PET-MAD-S 1.6 (machine-learned potential) run on LiHg₂BSe₄ [I4̄], biaxial ε_∥ = -1.5%, (001) plane (remark: without LO-TO splitting) finished: highest-frequency Γ mode without LO–TO splitting = 555 cm⁻¹